First-principles data

Crystal & Symmetry & System & Method & Remark & Mean electron mass [m_e] \\
\hline
monoclinic Ca$_{2}$Bi$_{2}$Te$_{3}$SeBr$_{2}$ & Cm & - & PBEsol & - & 0.22 \\
tetragonal Nb$_{2}$FePtSn$_{2}$ & I$\bar{4}$2d & - & r2SCAN+rVV10 & doubtful & 0.29 \\
orthorhombic cesium lead iodide dibromide (CsPbIBr$_{2}$) & Cmc2$_{1}$ & - & rSCAN & - & 0.57 \\
chalcopyrite copper aluminum selenide & I$\bar{4}$2d & - & SCAN & - & 0.15 \\
WMo2S3Te3 & Cm & - & rVV10 & doubtful & 0.58 \\
monoclinic SnSSe & C2/c & 2D sheet, 2 monolayers & LDA & doubtful & 0.33 \\
orthorhombic Ag$_{2}$SiSeTe$_{2}$ & Cmc2$_{1}$ & - & r²SCAN & - & 0.13 \\
orthorhombic WMoSSe$_{3}$ & Pmc2$_{1}$ & - & r2SCAN+D3(BJ) & - & 0.71 \\
monoclinic Na$_{4}$SiCN$_{4}$ & C2/m & - & HSE12s & - & 0.56 \\
orthorhombic Cs$_{3}$K$_{2}$RbS$_{6}$ & Imm2 & - & PBEsol & - & 0.72 \\
triclinic scandium thiophosphate (ScPS$_{4}$) & P$\bar{1}$ & 2D sheet, 1 monolayer & HSE06+D3 & - & 1.03 \\
monoclinic Pd$_{2}$GeO$_{6}$ & C2/m & 2D sheet, 1 monolayer & PBEsol & - & 1.67 \\
tetragonal SnTiO$_{3}$ & - & - & PBEsol & doubtful & 0.99 \\
W3S4Te2 & Cm & - & rev-vdW-DF2 & - & 0.52 \\
monoclinic MgBeCd$_{4}$Zn$_{2}$Te$_{8}$ & Cm & - & r²SCAN & - & 0.13 \\
orthorhombic MgHfTiO$_{5}$ & Cmc2$_{1}$ & - & r²SCAN & doubtful & 2.65 \\
Ga2GeS & I-42d & - & GLLB-SC & - & 0.08 \\
monoclinic InGa$_{2}$TeSe$_{2}$ & Cm & 2D sheet, 1 monolayer & HSE06+D3(BJ) & - & 0.17 \\
orthorhombic ZnVO$_{3}$ & Cmcm & - & PBEsol & - & 1.50 \\
monoclinic TaNO & C2/m & - & PBEsol & - & 1.17 \\
tetragonal AlGaTeSe$_{4}$ & I$\bar{4}$ & - & r2SCAN+D3(BJ) & doubtful & 0.28 \\
orthorhombic LaLuTa$_{2}$N$_{4}$O$_{2}$ & Fmm2 & - & mBJ & - & 0.59 \\
rhombohedral cadmium dichloride (CdCl$_{2}$) & R$\bar{3}$m & 2D sheet, 2 monolayers & r2SCAN+D3(BJ) & - & 0.42 \\
Bi2IBr5 & P1 & - & rVV10 & - & 0.59 \\